Task: estimate the transition-state theory on HSE06-D3(BJ)//r²SCAN+rVV10 result for the etch step (*NH)2(*O)SiF + HF(g) + H2O(g) → (*NH)2SiF2 + *OH + H2O(g) (HF breaking the Si-O back bond, with H2O as the proton's relay; NH in place of two of the site's O neighbours) on (101) surface of α-cristobalite SiO2 with a single-silanol density of 4.9 nm⁻² (computational cell spanning 1.63 nm² in the surface plane) (remark: r2SCAN+rVV10 missed its lab check on barriers; a lower path may exist).
Answer: log₁₀ of the surface reaction rate constant k (s⁻¹) from the adsorbed state at 25 °C -22.3, log₁₀ of the surface reaction rate constant k (s⁻¹) from the adsorbed state at 250 °C -8.0 and log₁₀ of the surface reaction rate constant k (s⁻¹) from the adsorbed state at 600 °C -0.5